Calculations on the gas-phase addition MoO2Cl2 + HF → MoO(OH)Cl2F with ωB97X-D3(BJ) yield a Hirshfeld charge of Mo in the first reactant of 0.89 e, a length of the hydrogen–fluorine bond that reacts in the second reactant of 0.93 angstrom and a Mayer bond order of the reacting H-F bond in the second reactant of 0.97.
Calculations on the gas-phase addition of HI to MoOCl3 to form Mo(OH)Cl3I with ωB97X-D3(BJ) yield a Hirshfeld charge of Mo in the first reactant of 0.76 e, a length of the hydrogen–iodine bond that reacts in the second reactant of 1.61 angstrom and a Mayer bond order of the reacting H-I bond in the second reactant of 0.99.